tetragonal Ba1 Cd1 Eu4 [P4/mmm] by PET-OMat-S (machine-learned potential) → bulk modulus 13 GPa
rhombohedral Cl1 H1 S1 Zr1 [R3m] by PET-OMat-S+D3(BJ) (machine-learned potential) → bulk modulus 51 GPa
tetragonal Mo1 Pd3 [I4/mmm] by PBEsol → bulk modulus 244 GPa
tetragonal In1 N1 Sr1 [P4/nmm] by PBEsol → bulk modulus 66 GPa
tetragonal Al1 Se2 Sn1 [I4/mcm] by PBEsol → bulk modulus 39 GPa
rhombohedral C2 F6 O6 S1 Se1 Zn1 [R3] by rVV10 → bulk modulus 18 GPa
rhombohedral Ge8 In1 Mg3 [R-3m] by PBEsol → bulk modulus 54 GPa
cubic Cu4 In1 Y1 [F-43m] by r2SCAN → bulk modulus 114 GPa
rhombohedral Li1 N1 O1 Si1 [R3m] by SevenNet-l3i5 (machine-learned potential) → bulk modulus 122 GPa
rhombohedral Ge5 S1 Se2 Te2 [R3m] by PET-OMAD-S (machine-learned potential) → bulk modulus 43 GPa
monoclinic Cd1 K2 S3 Te1 Th1 [Pm] by PET-MAD-S 1.6+D3(BJ) (machine-learned potential) → bulk modulus 35 GPa
cubic As1 Rh1 Ti1 [F-43m] by PET-OMAD-S+D3(BJ) (machine-learned potential) → bulk modulus 167 GPa
tetragonal Co4 Ge1 Nb2 Si3 Ta2 [I-42m] by PET-OMat-S (machine-learned potential) → bulk modulus 197 GPa
tetragonal Co1 Ir1 Sn1 Ti1 [I-4m2] by SevenNet-0 (machine-learned potential) (remark: doubtful: it relaxed to a cell whose proportions differ from the given one's by over 8%) → bulk modulus 177 GPa
monoclinic Ge1 Si3 Ti4 [Cm] by PBEsol → bulk modulus 151 GPa
hexagonal Ag2 Na2 Se1 Te1 [P-6m2] by PET-OMAD-S (machine-learned potential) → bulk modulus 34 GPa
Mg2HfTaN4 [P2/m] by SevenNet-0 (machine-learned potential) → bulk modulus 203 GPa
monoclinic Al1 B2 Ga1 N4 [Cm] by SevenNet-l3i5 (machine-learned potential) → bulk modulus 252 GPa
tetragonal Ba1 Ra1 Te6 [P-4] by PBEsol+SOC → bulk modulus 31 GPa
cubic Mo1 V1 [Pm-3m] by r2SCAN → bulk modulus 239 GPa
tetragonal Cu3 O4 Sr1 [P4/mmm] by SevenNet-l3i5 (machine-learned potential) → bulk modulus 83 GPa
monoclinic C3 Ge4 Si2 Sn3 [Cm] by SevenNet-l3i5 (machine-learned potential) → bulk modulus 88 GPa
tetragonal Ag3 Rh4 Ti1 [P4/mmm] by PET-OMAD-S (machine-learned potential) → bulk modulus 187 GPa
tetragonal Ba1 Ni2 Si2 Sr1 [P4mm] by MACE-MPA-0 (machine-learned potential) → bulk modulus 24 GPa